DFT results

At the rev-vdW-DF2//r2SCAN+rVV10 level, the reaction [C2H2N3]* + HfCp(NMe2)3 → NMe2* + [C2H2N3]Hf(C5H5)(NMe2)2 (HfCp(NMe2)3 = (cyclopentadienyl)tris(dimethylamido)hafnium) at a full inhibitor layer of 1,2,4-triazole (bound by triazole + OH* → C2H2N3* + H2O; 3.4 per nm²) on amorphous SiO2 with 4.1 OH per nm² (1.45 nm² cell) (remark: not checked against measurements; a higher saddle may lie on the way; an unconfirmed saddle; one patch of a glass that a learned potential made; the slab has a lower form) shows a transition-state energy (relative to the separated reactants) of -0.41 eV and an activation barrier (from the adsorbed state) of 0.37 eV.
According to LAK on r2SCAN geometries, an O atom (bonded to 2 Ga and 1 Zn at 1.80 to 1.92 Å) in glassy InGaZnO4 (no defects, quench #8) (remark: such values missed their lab check; a learned potential made the glass) has a quadrupole coupling C_Q of ¹⁷O of 3.98 MHz.
At the r2SCAN ΔSCF on r2SCAN+rVV10 geometries level, a surface Cu atom (bonded to 9 Cu, and to O of the adsorbate; 0.1 Å above the adsorbate-free surface's top heavy atom; one of 2 alike) beside intact adsorbed Si(nPr)(OMe)3 on bare (111)-oriented copper surface (coverage = 0.67/nm2) (remark: its lab check passed, but had no case like this) shows a core-level Cu 2p3/2 binding energy (from the Fermi level, calibrated to one measured line) of 932.47 eV, a core-level Cu 2p3/2 binding-energy shift (relative to the substrate's own line) of -0.33 eV, an initial-state part of the Cu 2p3/2 shift (relative to the substrate's own line) of -0.42 eV and a final-state (screening) part of the Cu 2p3/2 shift (relative to the substrate's own line) of 0.09 eV.
At the HSE06 level, O on C's site next to O on C's site in 4H-SiC [P63mc] (4H polytype, charge +1, spin 1/2, on the hexagonal site of C and the hexagonal site of C, about C1 symmetry, nucleus: O with 2 Si at 1.68 to 1.71 Å, part of the defect, 2.32 Å from the atom with the most spin) (remark: this charge is never the stable one) shows an isotropic ¹⁷O hyperfine coupling a of -77.9 MHz, an axial ¹⁷O hyperfine coupling b (A∥ = a + 2b) of -9.58 MHz, a net spin on the atom (in its Voronoi cell) of 0.080 electrons, a net s spin on the atom (in its PAW sphere) of 0.008 electrons and a net p spin on the atom (in its PAW sphere) of 0.041 electrons.
At the r2SCAN level, an O atom (neighbours Ga at 1.83 Å (which has 5 O), In at 2.09 Å (6 O), In at 2.18 Å (5 O)) in In-Ga-Zn oxide (amorphous, 4:1:1 metal atomic ratio) (no defects, quench #3) (remark: not checked against measurements; a learned potential made the glass) shows an initial-state O 1s binding-energy shift (relative to its element's mean in the defect-free film) of -0.47 eV.
According to r2SCAN ΔSCF, the (Mg_Al–O_N) defect complex in AlN (charge 0, atom: N with 3 Al at 1.84 to 1.85 Å and 1 Mg at 2.00 Å, 2.0 Å from the defect) (remark: such values missed their lab check) has a core-level N 1s binding-energy shift (relative to the perfect crystal) of -0.68 eV, an initial-state part of the N 1s shift (relative to the perfect crystal) of -0.68 eV and a final-state (screening) part of the N 1s shift (relative to the perfect crystal) of 0.00 eV.
At the r2SCAN+rVV10//rev-vdW-DF2 level, CH3CHOH adsorbed on F-precovered Ir(111) with 11.6 F atoms per nm² (1.03 nm² surface supercell) (remark: the same calculation in rev-vdW-DF2 missed its lab check on clean surfaces) shows a formation energy (against CH4(g), H2O(g) and H2(g)) of -0.27 eV and a change in adsorption energy from the clean surface (positive if weaker) of -1.38 eV.
According to rev-vdW-DF2, splitting of chemisorbed Al(CH3) into a aluminum adatom and adsorbed CH3 on IrAl(110) with a mixed aluminum/iridium termination (remark: this method missed its lab check; the barrier may be too low, as DFT didn't follow the whole path) has an activation barrier from the adsorbed reactant of 1.61 eV.
According to RPBE, normal Si-O bond near the interface of a-ZrO2 on a-SiO2 (1.4 Å into the amorphous SiO2 from interface 1, total charge 0, reaction: Si-O + H2 → Si-H + H-O) (remark: one path at one site in one model; the products have a lower arrangement; not checked against measurements) has an energy of the final state relative to the neutral site alone and H2 in the gas of 3.06 eV.
At the RPBE//r2SCAN+rVV10 level, the etch step (*Si)3SiBr + Br(g) → (*Si)2SiBr2 + *Si• (Br• breaking the Si-Si back bond) on Si(111) covered by 1 ML Br (one per top Si atom) (surface unit cell of 1.15 nm²) (remark: not checked against measurements; without the halogen atom's spin-orbit coupling) shows an adsorption energy before reaction (negative if bound) of -0.17 eV and a reaction energy (from the separated reactants to the product, at the best site found) of 2.26 eV.
According to rev-vdW-DF2, BHCl* dissociation to BCl* + H* at the (110) surface of molybdenum has a B-H distance in the transition state (breaking bond) of 1.70 Å, a magnitude of the transition state's imaginary frequency (rigid slab) of 600 cm-1, a net Bader charge on the adsorbate in the transition state of -0.81 e and a zero-point correction to the forward barrier of -0.08 eV.
At the B2GP-PLYP-D3(BJ)//ωB97X-D3(BJ) level, the ionizing collision of an electron with a free SbH2(SiH3) molecule producing SbH(SiH3) + H⁺ + 2e (remark: not checked against measurements) shows a thermochemical threshold energy at 0 K of 16.26 eV.
At the r2SCAN+rVV10 level, a top Ba atom (originally bonded to 7 F) carrying 1 acac (the surface has 1 F fewer) on BaF2(111) slab (surface unit cell of 1.48 nm²) shows a Bader charge of the Ba atom of 1.70 e, a total Bader charge of the ligands of -0.86 e, an outward displacement of the Ba atom of -0.07 Å, a length of the Ba atom's shortest bond to the surface of 2.60 Å and a number of the Ba atom's remaining bonds to the surface of 6.
At the optB88-vdW//r2SCAN+rVV10 level, the reaction Ru(EtCp)2 → C14H17Ru* + H* (by C-H scission, and then H2O leaves to the gas, taking the surface's OH with it; Ru(EtCp)2 = bis(ethylcyclopentadienyl)ruthenium) on wurtzite CoO(0001) with 5.7 bridging OH per nm² (a model of native cobalt oxide) (1.40 nm² surface unit cell) (remark: r2SCAN+rVV10 missed its lab check on barriers; an approximate top, which may be no true saddle; other bonds change too; this method nearly closes the oxide's gap) shows an activation barrier (from the adsorbed state) of 0.90 eV and a transition-state energy (relative to the separated reactants) of -0.21 eV.
According to PBEsol, Ti-site co-substituted BaTiO3 perovskite (1 Ga + 1 Nb, 8-f.u. cell) (clamped single-domain crystal at 0 K, lowest-energy atomic arrangement found, optimized at zero stress, space group Cm, referred to pseudocubic axes a ≤ b ≤ c) (remark: the same calculation in r2SCAN+rVV10 missed its lab check; the cell is polar, so this may be a frozen ferroelectric's response) has a mean static permittivity of 69.6, a static permittivity along a of 83.6, a static permittivity along b of 83.6 and a static permittivity along c of 41.5.
At the LC-ωPBE-D3(BJ)/SMD//B3LYP-D4 level, the H3PO4-mediated splitting of the Sn–O bond in the Sn(OH)3-OSi(OH)3 cluster model of tin silicate in aqueous media (with 3 extra explicit water molecules and 1 M etchant, route where the new group first attaches to the metal) (remark: this method missed its lab check; the vibrations don't confirm a saddle; the metal has fewer neighbors than in many solids, so may react far more easily than its film; the metal may hold too few waters; ωB97M-V's barriers on metals are below measured ones; forms with a further bridge, which can be much lower, were left out) shows a Gibbs energy barrier at 25 °C (largest rise from the reactants or any minimum reached first) of 53.4 kJ/mol and a log10 of the Eyring rate per bond in s⁻¹ (25 °C, 1 mol/L of etchant) of 3.4.
According to LDA, a (111) superlattice of perovskite SrTiO3 and SrZrO3 (1 and 1 cation planes in turn, stress-free, space group P21/c, pseudocubic axes a ≤ b ≤ c, single domain at 0 K and fixed strain) (remark: the same calculation in r2SCAN+rVV10 missed its lab check; omits the quantum motion that keeps real SrTiO3 non-polar) has a lowest principal static permittivity of 55.7, a middle principal static permittivity of 60.9 and a highest principal static permittivity of 70.1.
According to r2SCAN with spin–orbit coupling + Boltzmann transport with a constant relaxation time, SnRhLa [P-62m] (r2SCAN-relaxed structure) (remark: the same calculation in r2SCAN missed its lab check on Hall coefficients for a constant mean free path) has an ordinary weak-field Hall coefficient at 295 K (negative if electron-like) (field along a) of -0.331 ×10⁻¹⁰ m³/C, an ordinary weak-field Hall coefficient at 295 K (negative if electron-like) (field along c) of 7.76 ×10⁻¹⁰ m³/C and an ordinary weak-field Hall coefficient at 295 K (negative if electron-like) (averaged over directions) of 2.37 ×10⁻¹⁰ m³/C.
According to PBEsol on rescaled r2SCAN geometries, a free-standing 0.75 nm thick (100) film of AlRu [Pm-3m] (ordered array of 5.6 chlorine adatoms per nm² on the upper face of 5 atomic layers ending in aluminum on both sides) (remark: this method missed its lab check on elements' work functions) has a work function (mean of the top and bottom faces) of 4.59 eV.
According to HSE06, the point defect Sb_Zr in monoclinic ZrO2 [P2_1/c] (charge 0, spin 1/2, about C1 symmetry, nucleus: O with 3 Zr at 2.16 to 2.28 Å and 1 Sb at 2.23 Å, 2.23 Å from the atom with the most spin) (remark: this charge is never the stable one) has an isotropic ¹⁷O hyperfine coupling a of -48.8 MHz, an axial ¹⁷O hyperfine coupling b (A∥ = a + 2b) of -14.3 MHz, a quadrupole coupling eQVzz/h of ¹⁷O of -2.23 MHz, a field-gradient asymmetry η of 0.21, a net spin on the atom (in its Voronoi cell) of 0.095 electrons and a net s spin on the atom (in its PAW sphere) of 0.006 electrons.
According to ωB97M-V/C-PCM//B3LYP-D4, the aqueous cleavage of the Si-Cl bond of SiH(SiH3)2-Cl (a cluster model of silicon after a halogen's etch) by OH⁻ (3 further explicit waters, etchant at 1 mol/L, direct path with no adduct) (remark: this method missed its lab check; the change with temperature is unreliable; rough, as its top isn't a saddle) has a log10 of the Eyring rate per bond in s⁻¹ (80 °C, 1 mol/L of etchant) of 5.6.
According to ωB97M-V/SMD//B3LYP-D4, the breaking of the Hf-O bond in a cluster model of HfO2, Hf(OH)3-OHf(OH)3, on reaction with OH⁻ in the aqueous phase (no further explicit waters, etchant at 1 mol/L, hydrolysis) (remark: this method missed its lab check; the metal has fewer neighbors than in many solids, so may react far more easily than its film; the metal may hold too few waters; with so few waters the separated reactants lie too high, so the etchant seems too reactive; ωB97M-V's barriers on metals are below measured ones; forms with a further bridge, which can be much lower, were left out) has a Gibbs energy barrier at 25 °C (largest rise from the reactants or any minimum reached first) of 99.7 kJ/mol and a log10 of the Eyring rate per bond in s⁻¹ (25 °C, 1 mol/L of etchant) of -4.7.
At the r2SCAN ΔSCF on r2SCAN+rVV10 geometries level, a surface O atom (bonded to 2 H and Hf; donating 2 H bonds to O; 3.0 Å below the adsorbate-free surface's top heavy atom) beside intact adsorbed hexafluoroacetylacetone (enol) on amorphous HfO2 with 6.7 OH per nm² (coverage 0.84 per nm²) (remark: its lab check passed, but had no case like this; one small patch, and a learned potential made the glass; at best metastable, as a reacted form is lower; a bond of the surface opens) shows a core-level O 1s binding energy (from the vacuum level of the adsorbate-free surface, calibrated to one measured line) of 537.36 eV, a core-level O 1s binding-energy shift (relative to the substrate's own line) of 3.01 eV, an initial-state part of the O 1s shift (relative to the substrate's own line) of 1.43 eV and a final-state (screening) part of the O 1s shift (relative to the substrate's own line) of 1.58 eV.
According to ωB97M-V/C-PCM//B3LYP-D4, the breaking of the Ta-O bond in a cluster model of Ta2O5, TaO(OH)2-OTaO(OH)2, on reaction with H2PO4⁻ in the aqueous phase (with 3 extra explicit water molecules and 1 M etchant, route where the new group first attaches to the metal) (remark: this method missed its lab check; rough, as its top isn't a saddle; the metal has fewer neighbors than in many solids, so may react far more easily than its film; the metal may hold too few waters; ωB97M-V's barriers on metals are below measured ones; forms with a further bridge, which can be much lower, were left out) has a Gibbs energy barrier at 25 °C (largest rise from the reactants or any minimum reached first) of 93.7 kJ/mol and a log10 of the Eyring rate per bond in s⁻¹ (25 °C, 1 mol/L of etchant) of -3.6.
According to r2SCAN, a Ga atom (bonded to 4 O; 2.88 Å from the defect) at an O vacancy holding one H (charge -1; as H on metal; the missing O was bonded to 1 In and 3 Ga; nearest metals In at 2.0 Å, Ga at 2.1 Å, Ga at 2.2 Å, Ga at 2.4 Å and Ga at 3.2 Å) in amorphous ternary oxide containing indium and gallium in a mole ratio of 1 to 2 (remark: such values missed their lab check; a learned potential made the glass; metals trap two of the electrons, and in HSE06 such forms are almost never as stable as charge +1) has a quadrupole coupling C_Q of ⁷¹Ga of 15.0 MHz and a field-gradient asymmetry η of 0.69.
According to PBEsol on r2SCAN geometries, Pb on Au's site at the top of the slip by 1/6[11-2] on (111) in Au [Fm-3m] (remark: not checked against measurements) has a segregation energy (on the site nearest the fault plane, negative if bound) of -0.159 eV.
At the r2SCAN ΔSCF on r2SCAN+rVV10 geometries level, a Cl atom (in Cl3Hf; bonded to Hf; Cl-Hf 2.30 Å) of reacted HfCl4 (split into Cl3Hf (on Al and O) and Cl (on Al)) on clean amorphous Al2O3 surface (coverage = 0.90/nm2) (remark: not checked against measurements; one small patch, and a learned potential made the glass; other products may be lower) shows a core-level Cl 2p3/2 binding-energy shift (relative to Cl bonded to Hf in gaseous HfCl4) of -0.68 eV, an initial-state part of the Cl 2p3/2 shift (relative to Cl bonded to Hf in gaseous HfCl4) of 0.07 eV and a final-state (screening) part of the Cl 2p3/2 shift (relative to Cl bonded to Hf in gaseous HfCl4) of -0.75 eV.
At the transition-state theory on HSE06-D3(BJ)//r2SCAN+rVV10 level, the reaction Cl* + B2H6 → H* + B2H5Cl on Cl-covered Si0.5Ge0.5(100)-(2×1) in which both atoms of every dimer carry one Cl each (1.22 nm² surface unit cell, gas-phase pressure of 10 Pa) (remark: r2SCAN+rVV10 missed its lab check on sticking probabilities; a lower path may exist; one random arrangement of the alloy) shows a log10 of the net rate per site in s⁻¹, ignoring competing reactions (150 °C) of -16.8, a log10 of the net rate per site in s⁻¹, ignoring competing reactions (250 °C) of -13.3, a log10 of the net rate per site in s⁻¹, ignoring competing reactions (350 °C) of -11.0 and a log10 of the net rate per site in s⁻¹, ignoring competing reactions (450 °C) of -9.2.
According to r2SCAN-D4/SMD//B3LYP-D4, the conversion of HF and SiHCl(SiH3)2 to HCl and SiHF(SiH3)2 in an aqueous medium (solutes in molecular (undissociated) form, 1 M in pure water, implicit solvation only) (remark: checked against only a few measurements; the continuum hydrates HF too weakly) has a Gibbs energy of reaction at 25 °C of -17.1 kJ/mol.
According to r2SCAN+rVV10, In single atom on freestanding 1H-MoS2 (monolayer) with a 21.8° tilt grain boundary of 5-7 dislocation cores and Mo-Mo bonds (relaxed adsorption geometry) has a Bader charge of In of 0.66 e, a Hirshfeld moment of In of 0.00 μB, a net spin moment of 1 μB, a shortest In-S distance of 2.95 Å and a shortest In-Mo distance of 3.38 Å.
At the rev-vdW-DF2 level, the reaction SiH4* + Cl* → SiH3* + HCl* on Mo/Si-terminated tetragonal MoSi2(110) shows a Si-H distance in the transition state (breaking bond) of 2.38 Å, a H-Cl distance in the transition state (forming bond) of 1.34 Å, a magnitude of the transition state's imaginary frequency (rigid slab) of 80 cm-1, a net Bader charge on the adsorbate in the transition state of -0.35 e and a zero-point correction to the forward barrier of 0.02 eV.
At the r2SCAN+rVV10 level, aniline adsorbed on F/TiN(111) (1 ML, adsorbed at the next-layer N sites) (0.93 nm² surface unit cell) shows a change in the cell's dipole moment on adsorption (positive if its positive end points outward) of -0.15 e Å, a change in work function on adsorption of 0.28 eV, a zero-point correction to the adsorption energy of 0.02 eV and a harmonic entropy of adsorption (250 °C, 1 bar) of -161 J/(mol K).